First-principles data

| formula | system | theory | remark | ΔE_seg,FS from substitutional bulk Mo, minimum-energy site on either fracture surface, negative if bound [eV] |
|---|---|---|---|---|
| Mo Σ7 (321)[-111] symmetric tilt GB (bcc) containing Al | 0.93 nm² per solute atom | r2SCAN meta-GGA | not checked against measurements | -0.96 |